Task: estimate the HSE06 result for the (110) surface of VW2Cr3 (P4/mmm) (8.4 Å film) (remark: doubtful: it includes the strain energy of another functional's geometry).
Answer: E_surf 3.7 J m⁻²

Task: estimate the vdW-DF-C09 result for the Ti2Te (100) surface (C2/m, monoclinic) (14.1 Å film) (remark: doubtful: it includes the strain energy of another functional's geometry).
Answer: E_surf 1.0 J m⁻²

Task: estimate the MACE-MPA-0 (machine-learned potential) result for the (10-10) surface of CoNi2Ga6 (P-3m1) (10.4 Å film).
Answer: E_surf 1.2 J m⁻²

Task: estimate the PET-MAD-S 1.6 (machine-learned potential) result for the (100) surface of TiNb4 (C2/m) (13.4 Å film).
Answer: E_surf 2.6 J m⁻²

Q: What does MACE-MPA-0 (machine-learned potential) give for the GaNiRuMg (110) surface (F-43m, cubic) (8.4 Å film)?
A: The E_surf is 1.4 J m⁻².

Task: estimate the PET-OMat-S (machine-learned potential) result for the (110) surface of KTlCl2 (Fm-3m) (10.6 Å film).
Answer: E_surf 0.1 J m⁻²

Q: What does vdW-DF-cx give for the Zn2Ag4Ca (101) surface (I4/mmm, tetragonal) (12.5 Å film) (remark: doubtful: it includes the strain energy of another functional's geometry)?
A: The E_surf is 1.4 J m⁻².

Q: What does HSE06 give for the InPd2Zr (110) surface (P4/mmm, tetragonal) (9.6 Å film) (remark: doubtful: it includes the strain energy of another functional's geometry)?
A: The E_surf is 1.1 J m⁻².